Computed values

r2SCAN+rVV10 run on triclinic Na2ZrGe2O7 (P-1, No. 2), (012) facet finished: surface formation energy = 1.07 J m-2
r2SCAN meta-GGA run on monoclinic Sr5Cu12SnSi6Se24 (C2, No. 5), (100) facet finished: surface formation energy = 0.65 J m-2
DFT (PBEsol) run on hexagonal NaMg15Hf15MoB64 (P6/mmm, No. 191) finished: density = 6.87 g cm⁻³, energy relative to the most stable decomposition products = 45 meV per atom, density of states at the Fermi level = 0.13 per eV per atom
r2SCAN+rVV10 run on monoclinic Ca9(HTe)(OH)17 (Cm, No. 8) finished: V/N = 11.8 Å³ per atom
r2SCAN meta-GGA run on tetragonal NaCeGe2N4 (I-4, No. 82) finished: heat of formation = -0.66 eV atom⁻¹
r2SCAN meta-GGA run on orthorhombic molybdenum aluminum silicide (MoAlSi) (Pnma, No. 62) finished: bulk elastic modulus = 183 GPa
r2SCAN+rVV10 run on trigonal Zr3Ti3W4Se6S14 (P3, No. 143) finished: density = 5.35 g cm⁻³, energy relative to the most stable decomposition products = 16 meV per atom, cohesive energy (E_coh) = 5.47 eV atom⁻¹
r2SCAN+U run on Ag2CoGeO4 (Pc), neutral O vacancy finished: total magnetic moment change ΔM upon vacancy formation = 0.00 μB
the study of doping limits (r2SCAN, against HSE06's band edges) run on trigonal copper magnesium scandium oxide (CuMg2ScO4) (P-3m1, No. 164) finished: p-type Fermi level limit above E_v = 0.08 eV, n-type doping limit (E_CBM − E_F) = 2.13 eV
r2SCAN meta-GGA run on cubic barium iridium oxide (Ba2IrO6) (Fm-3m, No. 225), (110) facet finished: E_vac − E_F = 5.47 eV
the study of doping limits (r2SCAN+rVV10, against HSE06's band edges) run on SnGe9 (P2/c) finished: n-type doping limit (E_CBM − E_F) = -0.58 eV, p-type Fermi level limit above E_v = -1.59 eV
r2SCAN+rVV10 run on orthorhombic BiZn3O3F5 (Pmn21, No. 31) finished: heat of formation = -2.02 eV atom⁻¹
DFT (PBEsol) run on rhombohedral Zr2CN (R-3m, No. 166) finished: total magnetic moment per atom = 0.00 μB per atom
r2SCAN+rVV10 run on monoclinic Rb2NaLiCa4I12 (C2/m, No. 12) finished: heat of formation = -1.72 eV atom⁻¹
r2SCAN meta-GGA run on Hf12C8Sb8Te (R3m) finished: V/N = 20.9 Å³ per atom
r2SCAN meta-GGA run on tetragonal Hf-Cd compound HfCd (P4/mmm, No. 123), (001) facet finished: E_ad of O using r²SCAN = 0.16 eV
r2SCAN meta-GGA run on Ti2NbAl3 (Cmmm), (010) surface finished: surface formation energy = 1.75 J m-2
r2SCAN+rVV10 run on LiAgF6 (R-3) finished: density = 4.17 g cm⁻³, energy relative to the most stable decomposition products = -17 meV per atom, cohesive energy (E_coh) = 2.74 eV atom⁻¹
HSE06 hybrid DFT run on rhombohedral lanthanum molybdenum nitride (LaMoN3) (R3c, No. 161) finished: calculated direct band gap = 2.35 eV
r2SCAN+rVV10 run on triclinic terbium iridium iodide (Tb6IrI10) (P-1, No. 2), (001) facet (remark: 4f levels left out) finished: electron affinity χ from a semilocal functional = 4.02 eV, semilocal ionisation potential IP = E_vac − E_V = 4.15 eV
r2SCAN+U run on PbVO4 (C2/c) finished: density = 5.67 g cm⁻³, energy relative to the most stable decomposition products = 25 meV per atom
r2SCAN+rVV10 run on orthorhombic Au2SiS3 (Cmce, No. 64) finished: density = 5.79 g cm⁻³, energy relative to the most stable decomposition products = 85 meV per atom, cohesive energy (E_coh) = 3.93 eV atom⁻¹
HSE06 hybrid DFT run on cubic cesium indium gallium fluoride (Cs2InGaF6) (Fm-3m, No. 225) finished: calculated direct band gap = 5.20 eV, calculated SOC-corrected band gap = 4.81 eV
r2SCAN meta-GGA run on hexagonal gallium oxide (Ga12O17) (P63mc, No. 186) finished: total magnetic moment per atom = 0.00 μB per atom